Simulation summary

| compound | case | functional | remark | alloy formation energy referenced to the corresponding SnPt2Se6 and SnHf2Se6 sheets [meV atom⁻¹] |
|---|---|---|---|---|
| SnHfPtSe6 | freestanding sheet | MACE-MPA-0 (machine-learned potential) | doubtful: the cell and its end members may not have kept one structure | 29.38 |